First-principles data

r²SCAN shifted to the HSE06 gap gives tetragonal K3SeBrF6 [#127] a refractive index at 589 nm (across c) of 1.61 and a refractive index at 589 nm (along c) of 1.63.
r²SCAN shifted to the HSE06 gap gives trigonal Li2NpN2 [#164] a refractive index at 589 nm (across c) of 3.45 and a refractive index at 589 nm (along c) of 2.34.